First-principles data

According to rev-vdW-DF2, HCN(ads) on Ni(111) has a d(C_ads–Ni_surf), shortest of 1.99 angstrom, a d(N_ads–Ni_surf), shortest of 1.87 angstrom, a d(C–H) in the adsorbate of 1.10 angstrom and a d(C–N) in the adsorbate of 1.32 angstrom.
According to rev-vdW-DF2, CH2NCH adsorbed on Ni-terminated δ-Ni2Si(100) (axes b < a < c) has a d(C_ads–Ni_surf), shortest of 1.91 angstrom, a d_max(C-H) within the adsorbate of 1.11 angstrom and a d_max(C-N) within the adsorbate of 1.36 angstrom.